DFT results

DFT-r2SCAN run on interstitial B at the coincidence interface of tetragonal MoSi2(110) with Ti-terminated TiN(111), one solute atom per 0.71 nm², matched at 4:9 surface cells, rotated by 0.1°, TiN strained by 0.9% and 0.6% (remark: not checked against measurements; an idealized interface, with no sites tried inside the TiN; the conductor would break within itself first) finished: E_seg^FS, interstitial solute from bulk MoSi₂ to the TiN fracture surface (negative = bound) = -1.31 eV